Ga₂O₃(011̄2) [R3̄c] covered by Y₂C(101̄4) [R3̄m] by r2SCAN+rVV10 → shortest film–substrate distance 2.04 Å, interface dipole Δ -1.04 eV
Cu₂O(110) [Pn3̄m] covered by YSi₂(101̄0) [P6/mmm] by r2SCAN+rVV10 → shortest film–substrate distance 2.22 Å, interface dipole Δ 0.496 eV